crystal	symmetry	system	theory	density of states within about 0.4 eV of the Fermi level [states/eV per atom]	spin polarisation near the Fermi level [%]	largest spin moment on one atom [μB]
tantalum iron boride (Ta$_{2}$Fe$_{6}$B)	#225	neutral boron-site vacancy (V$_{B}$), supercell size: 36 atoms	DFT-PBEsol	1.192	-19.48	1.085